Simulation summary

1. RuNiLa [Imma]: r²SCAN incompressibility 128 GPa